TiPtSi2(010) surface (No. 31), film thickness 11.1 Å by r²SCAN+SOC -> work function 3.97 eV
La2AuZnSi2(11-20) surface (No. 187), film thickness 6.4 Å by r²SCAN+SOC -> work function 3.71 eV
PtVMoSe6 (No. 8), nanosheet, 2-layer stack by DFT (LDA) -> work function 5.67 eV
V8Sn, (101) film, about 12 Å thick ({310} on the underlying cubic axes), with Pb for the outermost Sn by DFT-r2SCAN -> work function 3.66 eV
FeNiB2(010) surface (No. 11), film thickness 9.0 Å by DFT-PBEsol -> work function 5.15 eV
LaIrRhAs2(100) surface (No. 129), film thickness 6.5 Å by DFT-r2SCAN -> work function 3.91 eV
Cu2TiTe3, sheet by DFT-PBEsol -> work function 4.30 eV
BaCo2Ge2(100) surface (No. 139), film thickness 7.9 Å by DFT-HSE06 -> work function 3.12 eV
Ti2PtNi2, (100) slab, film thickness ~10 Å, plane indexed on the ordered lattice by DFT-r2SCAN -> work function 3.95 eV
SrMgZn(11-20) surface (No. 187), film thickness 12.0 Å by r²SCAN-L -> work function 3.05 eV
MgLaIr2Ge2 (P-3m1), (10-10) surface, 11.2 Å film by DFT-PBEsol -> work function 4.58 eV
TiCoP (Pnma), (001) surface, 10.2 Å film by DFT-PBEsol -> work function 3.80 eV
SrCu3(11-20) surface (No. 166), film thickness 6.2 Å by DFT-r2SCAN -> work function 3.47 eV
Mg5Rh6Bi, (010) slab, slab thickness ca. 13 Å, Miller indices {110} referred to the underlying cubic lattice by MGGAC -> work function 4.34 eV
BaMnN3(100) surface (No. 63), film thickness 4.2 Å by DFT-r2SCAN -> work function 2.23 eV
L12 CrPt3 (Pm-3m), (311) surface, 7.0 Å film by vdW-DF-cx -> work function 5.11 eV
Mn2As, (110) film, about 8 Å thick, with Cu for the outermost Mn by DFT-PBEsol (remark: doubtful) -> work function 4.45 eV
WAg(100) surface (No. 67), film thickness 9.4 Å by v2-sregTM -> work function 4.17 eV
Sc4Ru3Co(100) surface (No. 139), film thickness 11.1 Å by HSE03 -> work function 3.93 eV
Hf5NbRh4 (P4/mmm), (110) surface, 4.7 Å film by DFT-r2SCAN -> work function 3.98 eV
BaInP, (100) slab, approximately 8 Å thick, indexed in the ordered unit cell, with Ca on the outermost Ba sites by BEEF-vdW (remark: doubtful) -> work function 4.14 eV
Pt4Pd5Zn4, (110) slab, approximately 14 Å thick, indexed in the ordered unit cell, with Ni on the outermost Pt sites by DFT-PBEsol -> work function 4.72 eV
Sr2PdAuIn4 (Amm2), (010) surface, 11.4 Å film by rev-vdW-DF2 -> work function 3.77 eV
Mg5In(100) surface (No. 38), film thickness 8.1 Å by r²SCAN+SOC -> work function 3.49 eV
AsSeCl (No. 156), nanosheet, 3-layer stack by DFT (LDA) (remark: doubtful) -> work function 4.23 eV
Zr2AuAg (P4/mmm), (110) surface, 4.3 Å film by WC -> work function 3.73 eV
SrWGaO5(110) surface (No. 15), film thickness 10.3 Å by DFT-r2SCAN -> work function 2.53 eV
Ca2LaY(110) surface (No. 99), film thickness 5.3 Å by DFT-r2SCAN -> work function 2.75 eV
NbIr2(001) surface (No. 141), film thickness 12.0 Å by DFT (LDA) -> work function 4.70 eV
MoReS3Te (Pmn21), sheet, 4 layers by MS-B86bl (remark: doubtful) -> work function 4.25 eV
Sr3AgIn, (001) slab, t_film ≈ 11 Å, surface ∥ parent {110}_tet, Sn replacing the outermost In by DFT-r2SCAN -> work function 2.96 eV
Hf2RhAu3(110) surface (No. 99), film thickness 9.8 Å by DFT-r2SCAN -> work function 4.58 eV